{"compound": "PtAg₃", "space_group": "Pm3̄m, No. 221", "system": "+1% biaxial strain in the (111) plane", "method": "mBEEF", "density of states within about 0.2 eV of the Fermi energy [states/eV per atom]": 0.298, "mean Fermi velocity ⟨vF⟩ [10⁵ m/s]": 9.339, "strain-induced change in total energy [meV per atom]": 1.982, "average in-plane normal stress (+ tensile, − compressive) [GPa]": 1.894}